DFT results

PET-OMAD-S (machine-learned potential) run on LuAuSn (F-43m) finished: shear modulus (Hill average) = 38.22 GPa, Young's modulus (Hill average) = 100.5 GPa, elastic constant C11 = 138.5 GPa, elastic constant C12 = 66.91 GPa, elastic constant C44 = 39.93 GPa, Poisson's ratio (Hill average) = 0.315